First-principles data

crystal, space group, method, formation energy [eV per atom]
GaI₂, C2, LDA, -0.74
LaYRhCu, F-43m, r2SCAN+SOC, -0.47